DFT results

Se at the N position in hexagonal gallium nitride (defect charge of +1) was studied in r²SCAN, where its Ga Bader charge (mean of 4 atoms, 2.3 Å from defect centre) equals 1.52 e, its N Bader charge (mean of 3 atoms, 3.2 Å from defect centre) equals -1.61 e, its atoms-in-molecules (AIM) charge of one gallium atom 3.3 Å from the defect's center equals 1.63 e and its N Bader charge (mean of 9 atoms, 3.3 Å from defect centre) equals -1.60 e.